{"compound": "Y4Te2Se3", "space_group": "P-3m1", "system": "spin-orbit: if heavy", "method": "the Boltzmann equation for a metal (r2SCAN, scaled by Ziman's formula, with PBEsol's spin-orbit correction)", "phonon-limited resistivity at 77 K by Ziman's formula in r2SCAN, with any correction for spin-orbit coupling [μΩ cm]": 37.09}
{"compound": "SrPb4Se5", "space_group": "I4/m", "system": "temperature: 600, bands: hse06, carriers: holes, doping: 19", "method": "AMSET without the carriers' screening of phonons (r2SCAN's bands fitted to HSE06's, with spin-orbit coupling)", "Seebeck coefficient with 10¹⁹ holes per cm³ at 600 K by AMSET [μV/K]": 434, "peak power factor with holes at 600 K by AMSET [μW/(cm K²)]": 18.4, "peak power factor with holes at 600 K by AMSET along the best axis [μW/(cm K²)]": 33.3, "ratio of the best axis's peak power factor with holes at 600 K by AMSET to the worst axis's at that doping": 3.1, "peak figure of merit with holes at 600 K for an assumed lattice": 0.78}
{"compound": "2H-AlN", "method": "a fit to the RPA's screening (on r2SCAN's bands)", "inverse range of the screening [Å⁻¹]": 1.38}
{"compound": "TiO2-OI", "method": "r2SCAN", "density [g/cm³]": 4.61, "energy above competing phases [meV/atom]": 56, "cohesive energy [eV/atom]": 6.73, "observed": "density 4.1 g/cm³ (brookite, specific gravity); TiO2 (rutile, P42/mnm): cohesive energy 6.5805 eV per atom (0 K)"}
{"compound": "BaNb3S6", "space_group": "P-62m", "method": "r2SCAN", "net magnetic moment [μB per atom]": 0.0}
{"compound": "pyrochlore Y2Ge2O7", "space_group": "Fd-3m", "method": "r2SCAN", "density [g/cm³]": 5.93, "energy above competing phases [meV/atom]": -48, "cohesive energy [eV/atom]": 6.12}
{"compound": "Ca3Sc4O8", "space_group": "Cmcm", "method": "r2SCAN", "net magnetic moment [μB per atom]": 0.0}
{"compound": "CuAlSi4As4", "space_group": "I-4", "system": "temperature: 300", "method": "Boltzmann equation in PET-MAD, on a structure that the potential relaxed and DFT didn't", "share of the lattice thermal conductivity that is tunnelling between modes at 300 K by the Boltzmann equation in a learned potential [%]": 0.51, "share of the heat-carrying phonons' scattering that is by four-phonon collisions at 300 K by the Boltzmann equation in a learned potential [%]": 8.9, "free path beyond which half of the heat is carried at 300 K by the Boltzmann equation in a learned potential [nm]": 357.0, "lattice thermal conductivity along a at 300 K by the Boltzmann equation in a learned potential [W/(m K)]": 19.63, "lattice thermal conductivity along b at 300 K by the Boltzmann equation in a learned potential [W/(m K)]": 19.63, "lattice thermal conductivity along c at 300 K by the Boltzmann equation in a learned potential [W/(m K)]": 18.45}
{"compound": "ScTi4C4O", "space_group": "P4/nmm", "method": "r2SCAN", "formation energy [eV per atom]": -1.5}
{"compound": "YTh2As2Se", "space_group": "Immm", "method": "r2SCAN+rVV10", "net magnetic moment [μB per atom]": 0.0}
{"compound": "NbBO4", "space_group": "I41/amd", "method": "r2SCAN", "net magnetic moment [μB per atom]": 0.0}
{"compound": "Ir2PtInSn2", "space_group": "Amm2", "method": "r2SCAN", "net magnetic moment [μB per atom]": 0.0}
{"compound": "alpha-V2O5", "space_group": "Pmmn", "method": "r2SCAN+U, of the electrons alone, at long wavelengths", "birefringence": 0.508, "refractive index": 2.221, "observed": "refractive index 2.42"}
{"compound": "Ta2CN", "space_group": "P-6m2", "method": "r2SCAN", "volume [Å³ per atom]": 11}
{"compound": "Mo3RuAl5B3", "space_group": "Cmcm", "method": "r2SCAN", "bulk modulus [GPa]": 212}
{"compound": "Rh2P", "space_group": "Fm-3m", "system": "(3 3 1) face", "method": "r2SCAN", "surface energy [J/m²]": 1.9}